First-principles data

Nb$_{3}$Au (Cmmm, orthorhombic) by r²SCAN -> reflectance at 450 nm 57 %, reflectance at 550 nm 61 %, reflectance at 633 nm 66 %, reflectance at 650 nm 67 %
Fe2NiRh (Cmmm) by r²SCAN -> reflectance at 450 nm 59 %, reflectance at 550 nm 59 %, reflectance at 633 nm 58 %, reflectance at 650 nm 57 %
ScZr5N6 (C2/m) by r²SCAN -> reflectance at 450 nm 72 %, reflectance at 550 nm 92 %, reflectance at 633 nm 94 %, reflectance at 650 nm 94 %
Mo$_{2}$CrSi (P4$_{2}$/mmc, tetragonal) by r²SCAN -> reflectance at 450 nm 55 %, reflectance at 550 nm 61 %, reflectance at 633 nm 59 %, reflectance at 650 nm 59 %
chalcopyrite CdSnSb$_{2}$ by r²SCAN+rVV10 -> reflectance at 450 nm 42 %, reflectance at 550 nm 38 %, reflectance at 633 nm 37 %, reflectance at 650 nm 39 %
Mg$_{3}$IrAg (Cmcm, orthorhombic) by r²SCAN -> reflectance at 450 nm 50 %, reflectance at 550 nm 57 %, reflectance at 633 nm 65 %, reflectance at 650 nm 66 %
Mg$_{4}$Ir$_{7}$Si$_{6}$ (Im$\bar{3}$m, cubic) by r²SCAN -> reflectance at 450 nm 41 %, reflectance at 550 nm 43 %, reflectance at 633 nm 41 %, reflectance at 650 nm 41 %
CaCo$_{2}$Ga$_{2}$B (P4/mmm, tetragonal) by r²SCAN -> reflectance at 450 nm 39 %, reflectance at 550 nm 36 %, reflectance at 633 nm 42 %, reflectance at 650 nm 43 %
Ca2AuTe (Cmcm) by r²SCAN+rVV10 -> reflectance at 450 nm 36 %, reflectance at 550 nm 31 %, reflectance at 633 nm 25 %, reflectance at 650 nm 23 %
La$_{8}$Cu$_{2}$Al (C2/m, monoclinic) by r²SCAN -> reflectance at 450 nm 64 %, reflectance at 550 nm 67 %, reflectance at 633 nm 67 %, reflectance at 650 nm 67 %
La$_{3}$Ru$_{4}$Ga$_{4}$ (I$\bar{4}$3m, cubic) by r²SCAN -> reflectance at 450 nm 51 %, reflectance at 550 nm 45 %, reflectance at 633 nm 45 %, reflectance at 650 nm 45 %
NiPtZn2 (Fm-3m) by r²SCAN -> reflectance at 450 nm 57 %, reflectance at 550 nm 54 %, reflectance at 633 nm 50 %, reflectance at 650 nm 51 %
NbBi$_{2}$ (C2/m, monoclinic) by r²SCAN+rVV10 -> reflectance at 450 nm 54 %, reflectance at 550 nm 55 %, reflectance at 633 nm 54 %, reflectance at 650 nm 54 %
Mg3V2Al18 (Fd-3m) by r²SCAN -> reflectance at 450 nm 70 %, reflectance at 550 nm 67 %, reflectance at 633 nm 66 %, reflectance at 650 nm 67 %
AlB2-type MnB2 (P6/mmm) by r²SCAN -> reflectance at 450 nm 46 %, reflectance at 550 nm 47 %, reflectance at 633 nm 51 %, reflectance at 650 nm 52 %
SrAu$_{2}$Sn$_{2}$ (C2/m, monoclinic) by r²SCAN -> reflectance at 450 nm 54 %, reflectance at 550 nm 46 %, reflectance at 633 nm 51 %, reflectance at 650 nm 52 %